DFT results

gas-phase dissociative ionization e⁻ + BCl2(OMe) → BCl2⁺ + OCH3 + 2 e⁻
functional: B2GP-PLYP-D3(BJ)//ωB97X-D3(BJ)
remark: not checked against measurements
thermochemical reaction threshold ΔE(0 K): 13.10 eV

amorphous indium gallium zinc oxide with an atomic ratio of In:Ga:Zn = 2:1:1, O atom (bonded to 3 In and 1 Ga; to 2 In and 1 Ga without the defect; 2.69 Å from the defect) at an O vacancy holding two H (charge 0; as two H on metals; the missing O was bonded to 4 In; nearest metals In at 1.9 Å, In at 2.4 Å, In at 2.6 Å, In at 3.5 Å and In at 3.6 Å)
functional: HSE06 on r²SCAN geometries
remark: such values missed their lab check; a learned potential made the glass; includes a lasting rearrangement of the glass; the sign means little, as η is near 1
NQCC C_Q for ¹⁷O: 1.91 MHz